DFT results

Crystal & Symmetry & Functional & Result \\
\hline
PdAg2F6 & P-31m & HSE06 & computed widest gap in the density of states around E_F 2.187 eV; computed gap between the highest occupied and lowest unoccupied levels 2.187 eV \\
Ga4AlN2P3 & R3m & PET-OMAD-S (machine-learned potential) & formation energy -0.32 eV per atom \\